Computed values

At the DFT (r2SCAN) level, tin-119 Mössbauer spectra of Nd3CuSnS7 (neodymium copper tin sulfide) [P63] shows a Sn Mössbauer isomer shift with respect to CaSnO3 or SnO2 of 1.34 mm/s, a quadrupole splitting (QS) at the Sn site of 0.25 mm/s, a principal EFG component Vzz at the Sn site of -3.06 ×10²¹ V/m² and a tin electric field gradient (EFG) asymmetry parameter of 0.00.

According to DFT (r2SCAN), the 119Sn Mössbauer spectrum of Na4Be2SnSi6O18·2H2O [C2/c] has a Sn Mössbauer isomer shift with respect to CaSnO3 or SnO2 of -0.14 mm/s, a quadrupole splitting (QS) at the Sn site of 0.17 mm/s, a principal EFG component Vzz at the Sn site of -2.05 ×10²¹ V/m² and a tin electric field gradient (EFG) asymmetry parameter of 0.26.